the reaction Ru(C6H6)(tmm)(g) + 2 N2H4(g) → Ru(s) + C6H6(g) + 4 HCN(g) + 5 H2(g) (tmm: trimethylenemethane) was studied in optB88-vdW//rev-vdW-DF2 (remark: this method missed its lab check, putting depositions too far uphill), where its electronic energy of reaction equals 2.69 eV, its free energy change of the reaction at 200 °C, 1 bar of each gas equals -3.30 eV, its free energy change of the reaction at 300 °C, 1 bar of each gas equals -4.27 eV and its free energy change of the reaction at 400 °C, 1 bar of each gas equals -5.25 eV.
The reaction Ti(CH3)4* → Ti vacancy + Ti(CH3)4(g) at a top Ti atom (originally bonded to 4 O and 2 F) on fluorinated anatase TiO2(101), with 10.3 F per nm² (1.16 nm² cell) was studied in ωB97M-V//r2SCAN+rVV10 (remark: not checked against measurements; a state may be metastable), where its energy to desorb the etch product equals 1.96 eV.
the Σ3 (11 11 -4)/(1 1 16)[1-10] asymmetric tilt grain boundary in bcc W was studied in PBEsol + Landauer transport (remark: the same calculation in r2SCAN missed its lab check), where its resistance-area product equals 1.50 fΩ m², its ⟨R⟩ for electrons impinging from the (11 11 -4) grain equals 57.2 %, its ⟨R⟩ for electrons impinging from the (1 1 16) grain equals 59.7 % and its area-normalised Landauer conductance, G/A equals 0.3882 ×10¹⁵ S/m².
Within RPBE//r2SCAN+rVV10, initially clean amorphous InGaZnO4 after adsorption of 0.9 HCl/nm² (1.16 nm² cell) (remark: one patch of a glass that a learned potential made) is found to have a ΔE_vac vs. the unmodified surface (referenced to the potential deep in the slab) of -0.08 eV.